DFT results

crystal, system, theory, remark, result
triethylaluminium adsorbed on bare palladium (111), associative (non-dissociative) adsorption at 0.95 nm⁻², r2SCAN+rVV10, "partly dissociated, with a bond stretched by over 18%; at best metastable, as a reacted form is lower in r2SCAN+rVV10", surface deformation energy 0.22 eV; adsorbate preparation energy 3.79 eV; interaction energy between the deformed adsorbate and the deformed surface -7.02 eV; adsorption energy contribution from nonlocal vdW correlation -0.86 eV
ClF3 adsorbed on the clean La2O3(0001) surface of the hexagonal phase, associative (non-dissociative) adsorption at 0.83 nm⁻², r2SCAN+rVV10, "at best metastable, as a reacted form is lower in r2SCAN+rVV10", surface deformation energy 0.57 eV; adsorbate preparation energy 0.78 eV; interaction energy between the deformed adsorbate and the deformed surface -3.33 eV; adsorption energy contribution from nonlocal vdW correlation -0.24 eV; change in vibrational zero-point energy (ZPE) due to adsorption 0.01 eV; highest adsorbate harmonic frequency 561 cm⁻¹